Simulation summary

Within r2SCAN+SOC, Pd5GaAs (P4/mmm) (r²SCAN geometry) is found to have a ballistic-limit conductance per cross-sectional area, current crossing the (001) plane of 0.227 ×10¹⁵ S/m², a ballistic-limit conductance per cross-sectional area, current crossing the (100) plane of 0.187 ×10¹⁵ S/m², a ballistic-limit conductance per cross-sectional area, current crossing the (110) plane of 0.195 ×10¹⁵ S/m², a ballistic-limit conductance per cross-sectional area, current crossing the (101) plane of 0.197 ×10¹⁵ S/m² and a ballistic-limit conductance per cross-sectional area, current crossing the (111) plane of 0.193 ×10¹⁵ S/m².

V2B3 (Cmcm) was studied in TASK (remark: not checked against measurements), where its ballistic-limit conductance per cross-sectional area, current crossing the (001) plane equals 0.853 ×10¹⁵ S/m², its ballistic-limit conductance per cross-sectional area, current crossing the (100) plane equals 0.752 ×10¹⁵ S/m², its ballistic-limit conductance per cross-sectional area, current crossing the (010) plane equals 0.612 ×10¹⁵ S/m², its ballistic-limit conductance per cross-sectional area, current crossing the (110) plane equals 0.748 ×10¹⁵ S/m², its ballistic-limit conductance per cross-sectional area, current crossing the (101) plane equals 0.765 ×10¹⁵ S/m² and its ballistic-limit conductance per cross-sectional area, current crossing the (011) plane equals 0.849 ×10¹⁵ S/m².

Within r²SCAN, MgPd5P (P4/mmm) (remark: not checked against measurements) is found to have a ballistic-limit conductance per cross-sectional area, current crossing the (001) plane of 0.453 ×10¹⁵ S/m², a ballistic-limit conductance per cross-sectional area, current crossing the (100) plane of 0.337 ×10¹⁵ S/m², a ballistic-limit conductance per cross-sectional area, current crossing the (110) plane of 0.361 ×10¹⁵ S/m², a ballistic-limit conductance per cross-sectional area, current crossing the (101) plane of 0.405 ×10¹⁵ S/m², a ballistic-limit conductance per cross-sectional area, current crossing the (111) plane of 0.402 ×10¹⁵ S/m² and a mean ballistic G/A, averaged over all planes of 0.410 ×10¹⁵ S/m².

V5SiB2 (I4/mcm) (r²SCAN geometry) was studied in r²SCAN, where its ballistic-limit conductance per cross-sectional area, current crossing the (001) plane equals 0.479 ×10¹⁵ S/m², its ballistic-limit conductance per cross-sectional area, current crossing the (100) plane equals 0.434 ×10¹⁵ S/m², its ballistic-limit conductance per cross-sectional area, current crossing the (110) plane equals 0.427 ×10¹⁵ S/m², its ballistic-limit conductance per cross-sectional area, current crossing the (101) plane equals 0.436 ×10¹⁵ S/m² and its ballistic-limit conductance per cross-sectional area, current crossing the (111) plane equals 0.437 ×10¹⁵ S/m².

Li2Pd3B (P4332) (r²SCAN geometry) was studied in GGA-PBEsol, where its ballistic-limit conductance per cross-sectional area, current crossing the (001) plane equals 0.339 ×10¹⁵ S/m², its ballistic-limit conductance per cross-sectional area, current crossing the (110) plane equals 0.336 ×10¹⁵ S/m² and its ballistic-limit conductance per cross-sectional area, current crossing the (111) plane equals 0.336 ×10¹⁵ S/m².

YPtSn (Pnma) (structure optimized with r2SCAN, axes chosen so that c > a > b) was studied in r²SCAN, where its ballistic-limit conductance per cross-sectional area, current crossing the (111) plane equals 0.448 ×10¹⁵ S/m².

BaPd (Cmcm) (r2SCAN structure, axes a < c < b) was studied in HSE (remark: this method found a gap on its coarse mesh, which may be false), where its ballistic-limit conductance per cross-sectional area, current crossing the (111) plane equals 0.0806 ×10¹⁵ S/m².

Within r2SCAN+SOC, CrB-type ScSi (Cmcm) (remark: not checked against measurements) is found to have a ballistic-limit conductance per cross-sectional area, current crossing the (001) plane of 0.821 ×10¹⁵ S/m², a ballistic-limit conductance per cross-sectional area, current crossing the (100) plane of 0.251 ×10¹⁵ S/m², a ballistic-limit conductance per cross-sectional area, current crossing the (010) plane of 0.322 ×10¹⁵ S/m², a ballistic-limit conductance per cross-sectional area, current crossing the (110) plane of 0.270 ×10¹⁵ S/m², a ballistic-limit conductance per cross-sectional area, current crossing the (101) plane of 0.630 ×10¹⁵ S/m² and a ballistic-limit conductance per cross-sectional area, current crossing the (011) plane of 0.775 ×10¹⁵ S/m².

Within r²SCAN, La2Te5 (Cmcm) (crystal structure from r2SCAN, cell edges a, c, b in order of increasing length) (remark: without dispersion, so weakly bound layers or chains may lie too far apart) is found to have a ballistic-limit conductance per cross-sectional area, current crossing the (111) plane of 0.343 ×10¹⁵ S/m².

Within r²SCAN, YRhSi (Pnma) (structure optimized with r2SCAN, axes chosen so that c > a > b) is found to have a ballistic-limit conductance per cross-sectional area, current crossing the (111) plane of 0.378 ×10¹⁵ S/m².

ZrSn2 (Fddd) (crystal structure from r²SCAN, cell edges a, b, c in order of increasing length) was studied in r²SCAN, where its ballistic-limit conductance per cross-sectional area, current crossing the (111) plane equals 0.426 ×10¹⁵ S/m².

Na2PdH2 (I4/mmm) (r²SCAN geometry) was studied in GGA-PBEsol, where its ballistic-limit conductance per cross-sectional area, current crossing the (001) plane equals 0.0372 ×10¹⁵ S/m², its ballistic-limit conductance per cross-sectional area, current crossing the (100) plane equals 0.172 ×10¹⁵ S/m², its ballistic-limit conductance per cross-sectional area, current crossing the (110) plane equals 0.178 ×10¹⁵ S/m², its ballistic-limit conductance per cross-sectional area, current crossing the (101) plane equals 0.165 ×10¹⁵ S/m² and its ballistic-limit conductance per cross-sectional area, current crossing the (111) plane equals 0.174 ×10¹⁵ S/m².

SrNiGe (Pnma) (structure optimized with r2SCAN, axes chosen so that c > a > b) was studied in LAK, where its ballistic-limit conductance per cross-sectional area, current crossing the (111) plane equals 0.289 ×10¹⁵ S/m².

Within GGA-PBEsol, Heusler Ni2ZrIn (r²SCAN geometry) is found to have a ballistic-limit conductance per cross-sectional area, current crossing the (001) plane of 0.647 ×10¹⁵ S/m², a ballistic-limit conductance per cross-sectional area, current crossing the (110) plane of 0.702 ×10¹⁵ S/m² and a ballistic-limit conductance per cross-sectional area, current crossing the (111) plane of 0.755 ×10¹⁵ S/m².

Within r2SCAN+SOC, BaIr2P2 (I4/mmm) (r2SCAN structure) is found to have a ballistic-limit conductance per cross-sectional area, current crossing the (001) plane of 0.433 ×10¹⁵ S/m², a ballistic-limit conductance per cross-sectional area, current crossing the (100) plane of 0.489 ×10¹⁵ S/m², a ballistic-limit conductance per cross-sectional area, current crossing the (110) plane of 0.483 ×10¹⁵ S/m², a ballistic-limit conductance per cross-sectional area, current crossing the (101) plane of 0.489 ×10¹⁵ S/m² and a ballistic-limit conductance per cross-sectional area, current crossing the (111) plane of 0.486 ×10¹⁵ S/m².

LaPdSb (P63/mmc) (r²SCAN geometry) was studied in LAK (remark: without dispersion, so weakly bound layers or chains may lie too far apart), where its ballistic-limit conductance per cross-sectional area, current crossing the (0001) plane equals 0.0279 ×10¹⁵ S/m², its ballistic-limit conductance per cross-sectional area, current crossing the (10-10) plane equals 0.0650 ×10¹⁵ S/m², its ballistic-limit conductance per cross-sectional area, current crossing the (11-20) plane equals 0.0659 ×10¹⁵ S/m² and its ballistic-limit conductance per cross-sectional area, current crossing the (10-11) plane equals 0.0600 ×10¹⁵ S/m².